Relaxed structures from a DFT study of AlH2I adsorbed on Al/Cu-terminated θ-CuAl2(101)

They can include metastable forms and reference structures, such as a clean host or a free molecule. Learned potentials proposed many of the starting structures, and made any amorphous part.

A slab (Al49Cu24H2I), relaxed in rev-vdW-DF2 with the first 30 atoms held:
76
Lattice="12.0884 0 0 -3.0221 11.6434 0 0 0 22.5" pbc="T T F"
Al 3.979 2.763 6
Al 10.023 2.763 6
Al 0.957 6.644 6
Al 7.001 6.644 6
Al -2.065 10.525 6
Al 3.979 10.525 6
Cu 0 1.254 6.348
Cu 6.044 1.254 6.348
Cu 3.022 5.135 6.348
Cu 9.066 5.135 6.348
Cu 0 9.016 6.348
Cu 6.044 9.016 6.348
Al 0.957 3.626 6.696
Al 7.001 3.626 6.696
Al 3.979 7.507 6.696
Al 10.023 7.507 6.696
Al 0.957 11.388 6.696
Al 7.001 11.388 6.696
Al 2.065 1.235 7.896
Al 8.11 1.235 7.896
Al -0.957 5.116 7.896
Al 5.088 5.116 7.896
Al 2.065 8.997 7.896
Al 8.11 8.997 7.896
Cu 3.022 3.607 8.244
Cu 9.066 3.607 8.244
Cu 0 7.488 8.244
Cu 6.044 7.488 8.244
Cu 3.022 11.369 8.244
Cu 9.066 11.369 8.244
Al 5.056 2.079 8.586
Al 11.121 2.092 8.592
Al 2.047 5.966 8.585
Al 8.087 5.966 8.583
Al -0.986 9.837 8.583
Al 5.074 9.834 8.608
Al 7 3.572 9.745
Al 10.031 7.446 9.741
Al 0.957 11.335 9.736
Al 7.012 11.341 9.745
Al 0.974 3.585 9.751
Al 3.988 7.443 9.758
Cu 9.035 2.053 10.129
Cu 6.023 5.921 10.141
Cu 3.012 9.803 10.133
Cu 2.99 2.043 10.151
Cu -0.013 5.93 10.153
Cu 9.087 9.815 10.219
Al 0.976 0.466 10.486
Al 7.003 0.5 10.502
Al 3.971 4.381 10.512
Al 10.038 4.378 10.491
Al 6.972 8.283 10.516
Al 0.946 8.275 10.559
Al 5.045 2.006 11.637
Al 11.061 2.001 11.636
Al 2.034 5.895 11.64
Al 8.04 5.834 11.653
Al 5.083 9.802 11.694
Al -0.981 9.651 11.802
Cu 3.058 0.446 12.03
Cu 9.066 0.45 12.01
Cu 0.034 4.3 12.029
Cu 6.045 4.299 12.028
Cu 8.996 8.132 11.995
Cu 3.073 8.211 12.034
Al 1.624 2.461 12.341
Al 7.714 2.539 12.35
Al -1.385 6.387 12.331
Al 4.699 6.409 12.346
Al 1.785 10.383 12.307
Al 7.904 10.547 12.355
H -1.348 9.722 13.532
H 8.958 11.294 13.598
Al -1.435 11.441 13.836
I 2.08 0.142 16.272

A slab (Al49Cu24H2I), relaxed in rev-vdW-DF2 with the first 30 atoms held:
76
Lattice="12.0884 0 0 -3.0221 11.6434 0 0 0 22.5" pbc="T T F"
Al 3.979 2.763 6
Al 10.023 2.763 6
Al 0.957 6.644 6
Al 7.001 6.644 6
Al -2.065 10.525 6
Al 3.979 10.525 6
Cu 0 1.254 6.348
Cu 6.044 1.254 6.348
Cu 3.022 5.135 6.348
Cu 9.066 5.135 6.348
Cu 0 9.016 6.348
Cu 6.044 9.016 6.348
Al 0.957 3.626 6.696
Al 7.001 3.626 6.696
Al 3.979 7.507 6.696
Al 10.023 7.507 6.696
Al 0.957 11.388 6.696
Al 7.001 11.388 6.696
Al 2.065 1.235 7.896
Al 8.11 1.235 7.896
Al -0.957 5.116 7.896
Al 5.088 5.116 7.896
Al 2.065 8.997 7.896
Al 8.11 8.997 7.896
Cu 3.022 3.607 8.244
Cu 9.066 3.607 8.244
Cu 0 7.488 8.244
Cu 6.044 7.488 8.244
Cu 3.022 11.369 8.244
Cu 9.066 11.369 8.244
Al 5.058 2.074 8.583
Al 11.118 2.071 8.607
Al 2.055 5.973 8.592
Al 8.079 5.96 8.585
Al -0.98 9.847 8.583
Al 5.069 9.847 8.585
Al 0.968 3.578 9.745
Al 7.001 3.572 9.736
Al 10.022 7.453 9.745
Al 0.965 11.327 9.741
Al 3.996 7.466 9.751
Al 7.01 11.324 9.759
Cu 9.056 2.041 10.133
Cu -0.031 5.934 10.13
Cu 9.046 9.802 10.141
Cu 3.042 2.053 10.219
Cu 6.012 5.924 10.151
Cu 3.01 9.811 10.152
Al 0.928 0.52 10.517
Al 3.999 4.347 10.487
Al 10.025 4.381 10.502
Al 0.973 8.258 10.491
Al 6.993 8.263 10.512
Al 6.991 0.512 10.558
Al 1.995 5.881 11.637
Al 8.068 5.887 11.636
Al 5.057 9.777 11.641
Al 11.128 2.039 11.694
Al -1.026 9.715 11.652
Al 5.062 1.888 11.802
Cu 2.953 0.368 11.994
Cu 9.118 0.449 12.035
Cu -0.001 4.33 12.01
Cu 6.081 4.328 12.03
Cu 3.057 8.181 12.029
Cu 9.067 8.18 12.028
Al 7.827 2.619 12.307
Al 4.646 6.342 12.341
Al -1.352 6.42 12.35
Al 1.638 10.267 12.331
Al 7.721 10.29 12.346
Al 1.861 2.787 12.355
H 4.692 1.96 13.531
H 2.915 3.538 13.596
Al 4.611 3.68 13.834
I 5.095 4.022 16.273

A slab (Al49Cu24H2I), relaxed in rev-vdW-DF2 with the first 30 atoms held:
76
Lattice="12.0884 0 0 -3.0221 11.6434 0 0 0 22.5" pbc="T T F"
Al 3.979 2.763 6
Al 10.023 2.763 6
Al 0.957 6.644 6
Al 7.001 6.644 6
Al -2.065 10.525 6
Al 3.979 10.525 6
Cu 0 1.254 6.348
Cu 6.044 1.254 6.348
Cu 3.022 5.135 6.348
Cu 9.066 5.135 6.348
Cu 0 9.016 6.348
Cu 6.044 9.016 6.348
Al 0.957 3.626 6.696
Al 7.001 3.626 6.696
Al 3.979 7.507 6.696
Al 10.023 7.507 6.696
Al 0.957 11.388 6.696
Al 7.001 11.388 6.696
Al 2.065 1.235 7.896
Al 8.11 1.235 7.896
Al -0.957 5.116 7.896
Al 5.088 5.116 7.896
Al 2.065 8.997 7.896
Al 8.11 8.997 7.896
Cu 3.022 3.607 8.244
Cu 9.066 3.607 8.244
Cu 0 7.488 8.244
Cu 6.044 7.488 8.244
Cu 3.022 11.369 8.244
Cu 9.066 11.369 8.244
Al 5.061 2.079 8.592
Al 11.093 2.061 8.579
Al 2.056 5.981 8.572
Al 8.095 5.968 8.587
Al -0.977 9.842 8.581
Al 5.06 9.84 8.582
Al 0.912 3.617 9.653
Al 10.036 7.46 9.742
Al 0.971 11.309 9.728
Al 7.003 11.313 9.749
Al 7.021 3.562 9.752
Al 3.993 7.452 9.759
Cu -0.021 5.941 10.132
Cu 6.035 5.92 10.141
Cu 3 9.794 10.15
Cu 9.051 9.808 10.146
Cu 2.991 2.035 10.152
Cu 9.076 2.035 10.191
Al 7 0.469 10.496
Al 10.045 4.346 10.504
Al 3.988 4.386 10.497
Al 7.023 8.243 10.497
Al 0.959 8.26 10.502
Al 0.879 0.537 10.581
Al 5.063 2.003 11.596
Al 2.029 5.887 11.636
Al 8.068 5.859 11.645
Al -1.003 9.749 11.627
Al 5.027 9.705 11.657
Al 11.03 1.981 11.843
Cu 3.059 0.39 11.982
Cu 9.022 0.359 12.016
Cu 6.064 4.307 12.023
Cu 0.025 4.384 11.993
Cu 3.033 8.167 12.038
Cu 9.092 8.175 12.029
Al 1.798 2.769 12.158
Al 7.688 2.505 12.332
Al -1.378 6.377 12.341
Al 4.704 6.405 12.345
Al 7.687 10.248 12.338
Al 1.658 10.238 12.362
H 10.842 2.024 13.652
Al -0.371 3.427 14.124
I 1.962 1.955 14.752
H -0.868 3.943 15.539

A slab (Al49Cu24H2I), relaxed in rev-vdW-DF2 with the first 30 atoms held:
76
Lattice="12.0884 0 0 -3.0221 11.6434 0 0 0 22.5" pbc="T T F"
Al 3.979 2.763 6
Al 10.023 2.763 6
Al 0.957 6.644 6
Al 7.001 6.644 6
Al -2.065 10.525 6
Al 3.979 10.525 6
Cu 0 1.254 6.348
Cu 6.044 1.254 6.348
Cu 3.022 5.135 6.348
Cu 9.066 5.135 6.348
Cu 0 9.016 6.348
Cu 6.044 9.016 6.348
Al 0.957 3.626 6.696
Al 7.001 3.626 6.696
Al 3.979 7.507 6.696
Al 10.023 7.507 6.696
Al 0.957 11.388 6.696
Al 7.001 11.388 6.696
Al 2.065 1.235 7.896
Al 8.11 1.235 7.896
Al -0.957 5.116 7.896
Al 5.088 5.116 7.896
Al 2.065 8.997 7.896
Al 8.11 8.997 7.896
Cu 3.022 3.607 8.244
Cu 9.066 3.607 8.244
Cu 0 7.488 8.244
Cu 6.044 7.488 8.244
Cu 3.022 11.369 8.244
Cu 9.066 11.369 8.244
Al 5.05 2.078 8.589
Al 11.101 2.065 8.585
Al 2.052 5.975 8.58
Al 8.09 5.967 8.598
Al -0.981 9.841 8.576
Al 5.066 9.84 8.588
Al 0.927 3.612 9.687
Al 6.992 3.561 9.747
Al 3.99 7.451 9.742
Al 0.973 11.315 9.714
Al 10.053 7.453 9.758
Al 7.007 11.317 9.762
Cu 9.022 2.028 10.136
Cu 6.01 5.908 10.132
Cu 3.005 9.799 10.14
Cu 9.049 9.788 10.147
Cu 2.985 2.067 10.179
Cu 0.009 5.935 10.164
Al 0.967 0.457 10.511
Al 7.004 0.474 10.505
Al 9.986 4.378 10.467
Al 0.994 8.211 10.544
Al 7.008 8.243 10.501
Al 3.873 4.435 10.587
Al 5.056 2.002 11.591
Al 11.046 1.958 11.613
Al -0.993 9.715 11.637
Al 5.051 9.755 11.649
Al 8.023 5.874 11.672
Al 1.97 5.907 11.915
Cu 3.064 0.371 11.956
Cu 9.072 0.415 12.035
Cu -0.1 4.26 11.963
Cu 6.044 4.3 12.022
Cu 3.077 8.205 12.029
Cu 9.08 8.173 12.038
Al 1.63 2.587 12.219
Al 7.692 2.512 12.343
Al -1.414 6.342 12.335
Al 4.754 6.457 12.323
Al 7.706 10.271 12.346
Al 1.671 10.251 12.351
H 1.861 5.901 13.749
Al 0.644 4.78 14.164
I 2.418 2.659 14.8
H 0.01 5.07 15.589
